crystal & system & theory & remark & result \\
\hline
hydroxylated α-cristobalite SiO$_{2}$(101) (single silanols, 4.9 OH/nm²) & band of the antisymmetric Ru-C stretch of CH bonded to two C and Ru (mixed with the skeletal bend at CH bonded to two C and Ru; one mode per cell) at the reacting site before the step O-Ru(C5H5)* + H2O + H2O → O-Ru(OH)* + CpH + H2O (earlier: RuCp2 binds at O-H and loses Cp as CpH), 1.6 nm² per periodic cell & r2SCAN+rVV10 & not checked against measurements & surface-normal component of the infrared intensity per cell 0.7 km/mol \\
a-HfO$_{2}$ with 6.7 surface OH sites per nm² & band of the bend of OH bonded to two Hf (the highest in wavenumber of 5 such; one mode per cell) at the reacting site before the step O-HfCl3* + H2O → O-HfCl2(OH)* + HCl (earlier: HfCl4 binds at O-H and loses Cl as HCl), 1.2 nm² per periodic cell & r2SCAN+rVV10 & not checked against measurements; one small patch, and a learned potential made the glass & surface-normal component of the infrared intensity per cell 4.9 km/mol \\
bare Si(001)-2×1 & band of the antisymmetric C-H stretch of CH3 bonded to Ge (2 modes per cell) at the reacting site after the step GeH3CH3(g) → GeH2CH3* + H* (at the two atoms of one dimer (bare Si and bare Si)), 2.4 nm² per periodic cell & DFT (PBEsol) & not checked against measurements; the product may have lower forms & surface-normal component of the infrared intensity per cell 1.2 km/mol \\
(0001)-oriented β-Si$_{3}$N$_{4}$ with 6.0 NH$_{2}$ and 6.0 NH surface species per nm² & band of the C-O stretch of CO bonded to Ru (the lower in wavenumber of 2 such; one mode per cell) at the reacting site after the step Ru(chd)(CO)3 → Ru(chd)(CO)2* + CO (chd = 1,3-cyclohexadiene), 1.5 nm² per periodic cell & DFT (PBEsol) & not checked against measurements; the product may have lower forms & surface-normal component of the infrared intensity per cell 1.7 km/mol \\
a-InGaZnO$_{4}$ with 6.9 surface OH sites per nm² & band of the Ga-O stretch of O bonded to Al, Ga and In (mixed with the Al-O stretch of O bonded to Al, Ga and In; skeletal bend at In bonded to five O; one mode per cell) at the reacting site before the step O-H* + O-AlMe2* → (O)2AlMe* + CH4 (earlier: AlMe3 monomer binds at O-H and loses Me as CH4), 1.2 nm² per periodic cell & r2SCAN+rVV10 & not checked against measurements; one small patch, and a learned potential made the glass; noisy force constants & surface-normal component of the infrared intensity per cell 31 km/mol \\
adsorbate-free Ru(0001) & band of the skeletal bend at C bonded to Ni, O and Ru (mixed with the skeletal bend at Ni bonded to three C and three Ru; the lower in wavenumber of 2 such; one mode per cell) at the reacting site after the step Ni(CO)4 → Ni(CO)3* + CO*, 1.0 nm² per periodic cell & DFT (PBEsol) & not checked against measurements; the product may have lower forms & surface-normal component of the infrared intensity per cell 0.0 km/mol \\
Mo(110)-(2×1)-O surface, 0.5 ML O in threefold hollows & band of the in-plane vibration of H bonded to three Mo (mixed with the up-and-down vibration of H bonded to three Mo; the higher in wavenumber of 2 such; one mode per cell) at the reacting site after the step N2H4 → NHNH2* + H* (N2H4 dissociates at a bond to H), 1.1 nm² per periodic cell & DFT (PBEsol) & not checked against measurements; the product may have lower forms & surface-normal component of the infrared intensity per cell 0.5 km/mol \\
p(2×2) buckled-dimer reconstruction of clean Ge(100) & band of the antisymmetric deformation of CH3 bonded to N (mixed with the umbrella of CH3 bonded to N; 16 modes per cell) at the reacting site after the step Hf(NMe2)4 → Hf(NMe2)3* + NMe2*, 1.3 nm² per periodic cell & DFT (PBEsol) & not checked against measurements; another conformer than in r2SCAN+rVV10; the product may have lower forms; rough, from few k-points & integrated IR absorption intensity per cell, summed over both in-plane polarisations 360 km/mol \\